[DFT-LDA] Pt2SSe5Ta (Cm, no. 8), freestanding sheet, 1 layer thick (remark: doubtful: it includes the strain energy of another functional's geometry): heat of formation = -0.38 eV atom⁻¹
[BEEF-vdW] As5Ga4In2P (P3m1, no. 156) (remark: doubtful: it includes the strain energy of another functional's geometry): heat of formation = -0.26 eV atom⁻¹
[r2SCAN+SOC] Ge2Pd7Sn (I4/mmm, no. 139) (remark: doubtful: it includes the strain energy of another functional's geometry): heat of formation = -0.49 eV atom⁻¹
[r2SCAN meta-GGA] PdRh3 (P4/mmm, no. 123): heat of formation = 0.05 eV atom⁻¹
[r2SCAN meta-GGA] La5Lu3Si8O28 (P1): heat of formation = -3.43 eV atom⁻¹
[PET-MAD-S 1.6 (machine-learned potential)] Sc5Ru4Au (P4/mmm): heat of formation = -0.70 eV atom⁻¹
[r2SCAN meta-GGA] Ba2O3Sr (Fddd, no. 70): heat of formation = -2.81 eV atom⁻¹
[DFT (PBEsol)] Ti2Fe3Sb2 (R3m): heat of formation = -0.46 eV atom⁻¹
[r2SCAN meta-GGA] HgInPSe (R3m, no. 160): heat of formation = -0.33 eV atom⁻¹
[r2SCAN+D3(BJ)+SOC] As2Mg2Y (P-3m1, no. 164) (remark: doubtful: it includes the strain energy of another functional's geometry): heat of formation = -1.06 eV atom⁻¹
[BEEF-vdW] Ga4Ge2LaRh (P4/mmm, no. 123): heat of formation = -0.47 eV atom⁻¹
[PET-MAD-S 1.6 (machine-learned potential)] Pd2As3N (P21): heat of formation = 0.05 eV atom⁻¹
[r2SCAN-L] monoclinic tungsten diphosphide (remark: doubtful: it includes the strain energy of another functional's geometry): heat of formation = -0.32 eV atom⁻¹
[DFT (PBEsol)] Ag3Hf2Ni (P4mm, no. 99): heat of formation = -0.16 eV atom⁻¹
[rVV10] Se6TiZr2 (P-31m, no. 162), freestanding sheet, 1 layer thick: heat of formation = -1.12 eV atom⁻¹
[MACE-MPA-0 (machine-learned potential)] Al6N4AsP (Cm): heat of formation = -1.00 eV atom⁻¹